LaGa2Al4 (Cmmm) / HSE06 / calculated energy gap 0.00 eV
AlGa$_{3}$Sb$_{2}$As$_{2}$ (Amm2, No. 38) / sX-LDA / calculated energy gap 0.52 eV
Cu$_{2}$Sb$_{2}$S$_{5}$ (C2/m, No. 12) / optB88-vdW / calculated energy gap 0.00 eV
Cd4ZnS4Te (R3m), (11-20) surface, 8.3 Å film / HISS+SOC / calculated energy gap 2.48 eV
scandium hafnium zirconium nitride Sc$_{2}$Hf$_{5}$ZrN$_{8}$ (I4/mmm, No. 139) / PBEsol / calculated energy gap 0.00 eV
intermetallic SrPtAuAl$_{5}$ (Imm2, No. 44), (100) slab, 8.2 Å film / PBEsol / calculated energy gap 0.00 eV
cotunnite hafnium(IV) oxide / WC / calculated energy gap 3.37 eV [experiment: HfO2 (monoclinic, P21/c): band gap 5.8 eV]
Pb5STe4 (C2/m) / r²SCAN+rVV10+SOC (remark: doubtful: the gap is so narrow that the bands may be crossed or inverted) / calculated energy gap 0.12 eV
intermetallic AgCu$_{4}$Zn$_{5}$ (P4/mmm, No. 123) / PBEsol / calculated energy gap 0.00 eV
intermetallic SrRhZn (Pnma, No. 62), (010) slab, 9.0 Å film / HSE06 / calculated energy gap 0.00 eV
intermetallic Zr$_{2}$CoNi (P2$_{1}$/m, No. 11), (010) slab, 8.0 Å film / HSE06 / calculated energy gap 0.00 eV
strontium rhodium boride SrRh$_{2}$B$_{2}$ (Fddd, No. 70) / PBEsol / calculated energy gap 0.00 eV
intermetallic Pt$_{6}$Ni$_{2}$Al, (001)-oriented film, about 8 Å thick (on the ordered crystal's own axes), with Rh for the outermost Pt / HSE06 / calculated energy gap 0.00 eV
2H-copper aluminum dioxide (P6$_{3}$/mmc, No. 194), (10$\bar{1}$0) slab, 12.3 Å film / HSE06 / calculated energy gap 2.87 eV
Ga$_{3}$Al$_{2}$As$_{3}$Sb$_{2}$ (Cm, No. 8) / HSE06 / calculated energy gap 1.38 eV
palladium nickel germanide PdNi$_{2}$Ge$_{2}$ (Pm, No. 6) / r²SCAN+rVV10 / calculated energy gap 0.00 eV
Ba2Hf3O8 (C2/m), (110) surface, 5.7 Å film / r²SCAN / calculated energy gap 3.77 eV
YMoN3 (Ama2), (100) surface, 11.2 Å film / HSEsol / calculated energy gap 2.49 eV
chromium gallium selenide CrGaSe$_{3}$ (Cmc2$_{1}$, No. 36), two-dimensional structure, 1 layer / HSE06 (remark: doubtful: the run may have ended in a false, metastable or unconverged electronic or spin state) / calculated energy gap 1.27 eV
PbO2 (Pnnm) / SCAN+rVV10 (remark: doubtful: the gap is so narrow that the bands may be crossed or inverted) / calculated energy gap 0.07 eV [experiment: PbO2 (β, P42/mnm): optical gap 1.7 eV]
intermetallic La$_{3}$Cu$_{2}$Sn$_{2}$ (Immm, No. 71), (100) slab, 10.9 Å film / HSE06 / calculated energy gap 0.00 eV
nickel cobalt ruthenium silicide NiCoRuSi$_{2}$ (Pmma, No. 51) / PBEsol / calculated energy gap 0.00 eV
hafnium zirconium boride HfZrB$_{4}$ (P6/mmm, No. 191), (11$\bar{2}$0) slab, 4.7 Å film / HSE06 / calculated energy gap 0.00 eV
strontium iron boride SrFeB (P4/nmm, No. 129), (100) slab, 5.5 Å film / HSE06 / calculated energy gap 0.00 eV